DFT results

Task: estimate the PBE result for Sr$_{2}$Bi$_{2}$O$_{4}$BrCl (space group Amm2) ((001)-plane biaxial strain: -0.75%).
Answer: hole eff. mass (directional harmonic avg.) 2.696 m_e, ΔE vs. the undeformed cell 1.029 meV/atom and average in-plane normal stress (+ tensile, − compressive) -0.901 GPa